{"formula": "wurtzite beryllium selenide", "xc": "r²SCAN", "onset of strong absorption (10 per μm) [eV]": 5.191, "reflectance at 589 nm [%]": 18.15, "refractive index at 589 nm": 2.485, "extinction coefficient at 589 nm": 0.000, "refractive index at 193 nm": 4.127, "extinction coefficient at 193 nm": 2.557}
{"formula": "triclinic BiScO3", "sg": "P-1, #2", "case": "neutral point defect Sc_Bi, 30-atom cell", "xc": "PBEsol", "onset of strong absorption (10 per μm) [eV]": 3.090, "reflectance at 589 nm [%]": 20.02, "refractive index at 589 nm": 2.620, "extinction coefficient at 589 nm": 0.000, "refractive index at 193 nm": 2.149, "extinction coefficient at 193 nm": 1.826}
{"formula": "triclinic SnGeSe2Te2", "sg": "P1, #1", "xc": "evGW0@PBEsol", "onset of strong absorption (10 per μm) [eV]": 1.857, "reflectance at 589 nm [%]": 40.87, "refractive index at 589 nm": 4.292, "extinction coefficient at 589 nm": 1.016, "refractive index at 193 nm": 1.630, "extinction coefficient at 193 nm": 2.200}
{"formula": "rhombohedral WTeO6", "sg": "R-3, #148", "xc": "PBEsol", "onset of strong absorption (10 per μm) [eV]": 2.614, "reflectance at 589 nm [%]": 24.29, "refractive index at 589 nm": 2.944, "extinction coefficient at 589 nm": 0.004, "refractive index at 193 nm": 1.136, "extinction coefficient at 193 nm": 0.932}
{"formula": "LaLuW3O12", "sg": "Cc", "xc": "r²SCAN", "onset of strong absorption (10 per μm) [eV]": 4.440, "reflectance at 589 nm [%]": 13.81, "refractive index at 589 nm": 2.183, "extinction coefficient at 589 nm": 0.000, "refractive index at 193 nm": 2.087, "extinction coefficient at 193 nm": 1.050}
{"formula": "ilmenite (iron titanium trioxide)", "xc": "r²SCAN", "onset of strong absorption (10 per μm) [eV]": 0.585, "reflectance at 589 nm [%]": 8.134, "refractive index at 589 nm": 1.740, "extinction coefficient at 589 nm": 0.263, "refractive index at 193 nm": 1.984, "extinction coefficient at 193 nm": 1.183, "experiment": "refractive index 2.7 (ilmenite, at 589 nm, in the basal plane)"}
{"formula": "hexagonal ordered Ge1.5Si1.5N4", "sg": "P-6, #174", "case": "point defect Hf_Ge, 1 in 6", "xc": "TASK", "onset of strong absorption (10 per μm) [eV]": 5.839, "reflectance at 589 nm [%]": 11.46, "refractive index at 589 nm": 2.024, "extinction coefficient at 589 nm": 0.000, "refractive index at 193 nm": 2.564, "extinction coefficient at 193 nm": 0.374}
{"formula": "orthorhombic ZnCu2SiS2Te2", "sg": "Fmm2, #42", "xc": "r²SCAN", "onset of strong absorption (10 per μm) [eV]": 2.195, "reflectance at 589 nm [%]": 30.32, "refractive index at 589 nm": 3.411, "extinction coefficient at 589 nm": 0.352, "refractive index at 193 nm": 2.089, "extinction coefficient at 193 nm": 1.863}
{"formula": "monoclinic HfS2Cl2", "sg": "C2/m, #12", "xc": "HSE06+D3(BJ)", "onset of strong absorption (10 per μm) [eV]": 4.375, "reflectance at 589 nm [%]": 15.52, "refractive index at 589 nm": 2.300, "extinction coefficient at 589 nm": 0.000, "refractive index at 193 nm": 2.756, "extinction coefficient at 193 nm": 1.356}
{"formula": "cubic Sb4SiSe8", "sg": "F-43m, #216", "xc": "MS2", "onset of strong absorption (10 per μm) [eV]": 1.610, "reflectance at 589 nm [%]": 41.67, "refractive index at 589 nm": 4.454, "extinction coefficient at 589 nm": 0.891, "refractive index at 193 nm": 1.179, "extinction coefficient at 193 nm": 1.820}
{"formula": "monoclinic Hg2Sn4Se2STe3", "sg": "Pm, #6", "xc": "PBEsol", "onset of strong absorption (10 per μm) [eV]": 0.953, "reflectance at 589 nm [%]": 52.49, "refractive index at 589 nm": 4.111, "extinction coefficient at 589 nm": 2.914, "refractive index at 193 nm": 1.325, "extinction coefficient at 193 nm": 1.923}
{"formula": "orthorhombic KCsS", "sg": "Pnma, #62", "xc": "SCAN", "onset of strong absorption (10 per μm) [eV]": 3.901, "reflectance at 589 nm [%]": 11.55, "refractive index at 589 nm": 2.030, "extinction coefficient at 589 nm": 0.000, "refractive index at 193 nm": 1.542, "extinction coefficient at 193 nm": 1.114}
{"formula": "monoclinic Mo4BiY3N12", "sg": "C2, #5", "xc": "PBEsol", "onset of strong absorption (10 per μm) [eV]": 1.853, "reflectance at 589 nm [%]": 35.48, "refractive index at 589 nm": 3.751, "extinction coefficient at 589 nm": 0.827, "refractive index at 193 nm": 2.063, "extinction coefficient at 193 nm": 1.987}
{"formula": "triclinic Cd2Zn3MgS4Se2", "sg": "P1, #1", "xc": "r²SCAN", "onset of strong absorption (10 per μm) [eV]": 3.730, "reflectance at 589 nm [%]": 19.16, "refractive index at 589 nm": 2.557, "extinction coefficient at 589 nm": 0.003, "refractive index at 193 nm": 2.480, "extinction coefficient at 193 nm": 1.532}
{"formula": "NaCuCd4In2S8", "sg": "Amm2", "xc": "PBEsol", "onset of strong absorption (10 per μm) [eV]": 1.932, "reflectance at 589 nm [%]": 23.10, "refractive index at 589 nm": 2.732, "extinction coefficient at 589 nm": 0.532, "refractive index at 193 nm": 2.076, "extinction coefficient at 193 nm": 1.853}
{"formula": "orthorhombic Zn2Ca2PbSrS6", "sg": "Amm2, #38", "xc": "PBEsol", "onset of strong absorption (10 per μm) [eV]": 3.068, "reflectance at 589 nm [%]": 24.72, "refractive index at 589 nm": 2.977, "extinction coefficient at 589 nm": 0.001, "refractive index at 193 nm": 1.714, "extinction coefficient at 193 nm": 1.718}
{"formula": "monoclinic AgCuNa10As4", "sg": "P2/m, #10", "xc": "r²SCAN", "onset of strong absorption (10 per μm) [eV]": 1.896, "reflectance at 589 nm [%]": 33.77, "refractive index at 589 nm": 3.548, "extinction coefficient at 589 nm": 0.864, "refractive index at 193 nm": 0.941, "extinction coefficient at 193 nm": 1.760}
{"formula": "Ru2OsP12", "sg": "P1", "xc": "PBEsol", "onset of strong absorption (10 per μm) [eV]": 1.791, "reflectance at 589 nm [%]": 46.37, "refractive index at 589 nm": 5.072, "extinction coefficient at 589 nm": 0.980, "refractive index at 193 nm": 1.910, "extinction coefficient at 193 nm": 3.111}
{"formula": "Ag3TeS3F", "sg": "R3m", "xc": "M06-HF", "onset of strong absorption (10 per μm) [eV]": 8.093, "reflectance at 589 nm [%]": 9.476, "refractive index at 589 nm": 1.889, "extinction coefficient at 589 nm": 0.000, "refractive index at 193 nm": 2.173, "extinction coefficient at 193 nm": 0.000}
{"formula": "CdMg2Zn2O5", "sg": "C2", "xc": "HSE06", "onset of strong absorption (10 per μm) [eV]": 3.749, "reflectance at 589 nm [%]": 9.455, "refractive index at 589 nm": 1.888, "extinction coefficient at 589 nm": 0.000, "refractive index at 193 nm": 1.849, "extinction coefficient at 193 nm": 0.380}
{"formula": "tetragonal KCs3Te2Cl8I4", "sg": "P-4m2, #115", "xc": "r²SCAN", "onset of strong absorption (10 per μm) [eV]": 2.310, "reflectance at 589 nm [%]": 21.84, "refractive index at 589 nm": 2.755, "extinction coefficient at 589 nm": 0.010, "refractive index at 193 nm": 1.438, "extinction coefficient at 193 nm": 0.185}
{"formula": "triclinic PbSn2Ge2STe4", "sg": "P1, #1", "xc": "r²SCAN", "onset of strong absorption (10 per μm) [eV]": 1.171, "reflectance at 589 nm [%]": 59.31, "refractive index at 589 nm": 4.640, "extinction coefficient at 589 nm": 3.716, "refractive index at 193 nm": 1.202, "extinction coefficient at 193 nm": 1.722}
{"formula": "Mg8N4HF3", "sg": "R-3m", "xc": "HSE06", "onset of strong absorption (10 per μm) [eV]": 4.718, "reflectance at 589 nm [%]": 9.641, "refractive index at 589 nm": 1.901, "extinction coefficient at 589 nm": 0.000, "refractive index at 193 nm": 2.090, "extinction coefficient at 193 nm": 0.826}
{"formula": "monoclinic Pb5SnS3Te3", "sg": "Cm, #8", "xc": "M11", "onset of strong absorption (10 per μm) [eV]": 5.861, "reflectance at 589 nm [%]": 21.84, "refractive index at 589 nm": 2.755, "extinction coefficient at 589 nm": 0.000, "refractive index at 193 nm": 4.805, "extinction coefficient at 193 nm": 0.684}